Simulation summary

Formula & Space group & Functional & Remark & Energy of mixing from YTi2Co2 and DyTi2Co2 in the I4/mmm structure [meV/atom] \\
\hline
DyYTi$_4$Co$_4$ & Cmmm & r²SCAN & doubtful & 214.4 \\